Simulation summary

amorphous Al2O3 bearing 7.2 OH groups per square nanometer, Al atom (bonded to O and 2 C, and to O of the surface) of intact adsorbed AlMe2(OiPr), coverage = 0.90/nm2; r2SCAN on r2SCAN+rVV10 geometries (remark: one small patch, and a learned potential made the glass; the surface is metastable, as it has a lower form; a bond of the surface opens); Bader charge of Al (ground state): 2.37 e; Bader charge of Al (with the core hole, counting its charge): 2.56 e; adsorbate's gain of Bader electrons with the core hole (which overstates the charge transfer): 0.17